formula  symmetry  method  remark  formation enthalpy [eV atom⁻¹]  lab value
cotunnite-type SnCl2  Pnma  LDA  doubtful: it includes the strain energy of another functional's geometry  -1.2  formation enthalpy -325.1 kJ/mol (298 K)